amorphous In-Ga mixed oxide with a molar In-to-Ga ratio of 1:2, Ga atom (bonded to 4 O; 3.68 Å from the defect) at an O vacancy (charge 0; the missing O was bonded to 2 In and 2 Ga; nearest metals Ga at 1.5 Å, In at 1.9 Å, In at 2.3 Å, Ga at 2.5 Å and Ga at 3.4 Å) by r2SCAN (remark: not checked against measurements; a learned potential made the glass; with the core hole its sign may differ) → initial-state Ga 1s binding-energy shift (relative to its element's mean in the defect-free film) 0.10 eV, initial-state Ga 1s binding-energy shift (relative to the same atom without the defect) 0.02 eV
V (Im-3m, cubic), C at a vacancy trap site, C coordinated by 6 V by r2SCAN (remark: not checked against measurements; run without spin, though r2SCAN would give the crystal moments) → binding energy of interstitial C to the vacancy (positive if they attract, without zero-point energy) 0.36 eV, binding energy of interstitial C to the vacancy (positive if they attract, with zero-point energy) 0.36 eV
the gas-phase dissociative ionization e⁻ + Mo(EtCp)2H2 → Mo(EtCp)H2⁺ (rearranged) + EtCp + 2 e⁻ by ωB97M-V//ωB97X-D3(BJ) (remark: not checked against measurements) → thermochemical threshold energy at 0 K 11.29 eV
otherwise hydrogen-covered Si0.75Ge0.25(001)-(2×1) surface, epitaxially strained to the Si lattice parameter (−1.0%), reaction Cl* + H* → HCl(g) (recombinative desorption) at the two atoms of one dimer (Si-Cl and Si-H), lateral cell area of 2.36 nm² by transition-state theory on RPBE//r2SCAN+rVV10 (remark: r2SCAN+rVV10 missed its lab check on barriers; one random arrangement of the alloy; the products lie above the transition state; the saddle may be that of another motion) → log10 of the rate constant of crossing the barrier in s⁻¹ (400 °C) -3.9, log10 of the rate constant of crossing the barrier in s⁻¹ (600 °C) 0.4, log10 of the rate constant of crossing the barrier in s⁻¹ (800 °C) 3.1, log10 of the rate constant of crossing the barrier in s⁻¹ (1000 °C) 5.0
amorphous Si3N4 with 4.3 NH2 and 4.3 NH per nm², reaction N-H* + Ru(C6H6)(chd) → N-Ru(chd)(C6H6·H)* (Ru(C6H6)(chd) = (benzene)(1,3-cyclohexadiene)ruthenium), 1.16 nm² cell, gas at 10 Pa by transition-state theory on optB88-vdW//r2SCAN+rVV10 (remark: r2SCAN+rVV10 missed its lab check on sticking probabilities; a lower path may exist; its edge-sharing tetrahedra may be unusually reactive; one patch of a glass that a learned potential made; the product can fall back, so it assumes a further step that takes 1 s; the slab has a lower form; with estimated vibrations) → log10 of the net rate per site in s⁻¹, ignoring competing reactions (150 °C) -19.5, log10 of the net rate per site in s⁻¹, ignoring competing reactions (250 °C) -18.7, log10 of the net rate per site in s⁻¹, ignoring competing reactions (350 °C) -18.2, log10 of the net rate per site in s⁻¹, ignoring competing reactions (450 °C) -17.7
amorphous Ta2O5 with 4.7 OH per nm², tricarbonyl(trimethylenemethane)ruthenium adsorbed on a full inhibitor layer of ethanol (bound by EtOH + OH* → C2H5O* + H2O; 4.7 per nm²), 1.27 nm² cell by optB88-vdW//r2SCAN+rVV10 (remark: not checked against measurements; one patch of a glass that a learned potential made; the slab has a lower form) → molecular adsorption energy (negative if bound) -0.67 eV
AlClI3 adsorbed on Al/Ni-terminated NiAl(110) by optB88-vdW//rev-vdW-DF2 (remark: the same calculation in rev-vdW-DF2 missed its lab check; an adsorbate has partly split) → formation energy (against Al(s), HCl(g), HI(g) and H2(g)) -6.47 eV
reaction Cu(hfac)2(g) + 4 [AlH(CH3)2]2(g) → CuAl2(s) + 2 Al(hfac)(CH3)2(g) + 4 Al(CH3)3(g) + 4 H2(g), hfac: hexafluoroacetylacetonate by ωB97M(2) with measured sublimation enthalpies and rev-vdW-DF2's formation energy of the solid (remark: the same calculation in ωB97M-V missed its lab check) → reaction enthalpy at 298 K -2.81 eV
Zr-for-Se substitution in a freestanding 1T-phase ZrSe2 monolayer by HSE06 (remark: the carrier is lower when delocalised; such values missed their lab check) → transition level above valence band (-1/-2) 1.54 eV, transition level below conduction band (-1/-2) -0.33 eV, transition level relative to the vacuum level (-1/-2) -4.64 eV
amorphous In-Ga-Zn-O (In:Ga:Zn = 2:1:3), Zn atom (bonded to 4 O; 3.82 Å from the defect) at an O vacancy holding one H (charge +1; as H on metal; the missing O was bonded to 1 In, 2 Ga and 1 Zn; nearest metals Ga at 1.8 Å, Zn at 2.0 Å, Ga at 2.3 Å, In at 2.6 Å and In at 3.3 Å) by LAK on r2SCAN geometries (remark: such values missed their lab check; a learned potential made the glass) → quadrupole coupling C_Q of ⁶⁷Zn -32.0 MHz
Σ51 (551)[1-10] symmetric tilt grain boundary in rock-salt MgO by HSE06 (remark: not checked against measurements; a lower structure may exist) → grain boundary energy 1.891 J/m²
PhEt adsorbed on Ru(10-15), PhEt: ethylbenzene by detailed balance with unit sticking on optB88-vdW//rev-vdW-DF2 (remark: the same calculation in rev-vdW-DF2 missed its lab check on binding energies) → log10 of the desorption rate constant in s⁻¹ (200 °C) -8.8, log10 of the desorption rate constant in s⁻¹ (300 °C) -4.1, log10 of the desorption rate constant in s⁻¹ (400 °C) -0.8
bare Ru(0001) versus amorphous SiO2 with 4.1 OH per nm², initial uptake of tricarbonyl(trimethylenemethane)ruthenium after the inhibitor butylphosphonic acid (100 Pa; a full layer wherever it stays), precursor at 10 Pa by transition-state theory on r2SCAN+rVV10 (no better than guessing on published processes) (remark: this method missed its lab check on sticking probabilities; first steps on ideal surfaces, not a film's selectivity; one patch of a glass that a learned potential made; the reference surface relaxed to a lower form; the slab has a lower form; this approach missed its lab check on selectivity; uptake on Ru(0001) is rough; uptake on SiO2 may be too high) → log10 of the uptake rate on Ru(0001) over that on SiO2 (150 °C) -54.2, log10 of the uptake rate on Ru(0001) over that on SiO2 (250 °C) -43.8
breaking of the Si-O bond in a cluster model of SiO2, Si(OSiH3)3-OSiH3, on reaction with HF2⁻ in the aqueous phase, extra explicit waters: 3, etchant: 1 M, mechanism: associative by PBE0-D3(BJ)/SMD//B3LYP-D4 (remark: this method missed its lab check; the change with temperature is unreliable) → log10 of the Eyring rate per bond in s⁻¹ (80 °C, 1 mol/L of etchant) 1.5
Mo(CH2CCH2)/Mo(321) by rev-vdW-DF2 → shortest bond from adsorbate Mo to surface Mo 2.38 Å, shortest bond from adsorbate C to surface Mo 2.19 Å, shortest bond from adsorbate H to surface Mo 2.16 Å, longest C-H bond length within the adsorbate 1.14 Å, longest C-C bond length within the adsorbate 1.49 Å, Mo-C bond length within the adsorbate 2.45 Å
gaseous dichlorobis(cyclopentadienyl)zirconium (ZrCp2Cl2), Cl atom (bonded to Zr; one of 2 alike), free gas-phase molecule by r2SCAN+rVV10 → bond length Cl-Zr 2.42 Å